DFT results

Q: What does r2SCAN give for TlHSeO4 [P2_1/m]?
A: The mean electron mass is 0.64 electron masses.

Q: What does r2SCAN give for LiGeSbSe3 [P3m1]?
A: The mean electron mass is 0.30 electron masses.